| crystal | symmetry | method | shear modulus μ [GPa] | Young's modulus of elasticity [GPa] |
|---|---|---|---|---|
| Co3Pd | P6_3/mmc | DFT-r2SCAN | 79 | 209 |
| SrPd2Zn9 | I4_1/amd | DFT-r2SCAN | 24 | 67 |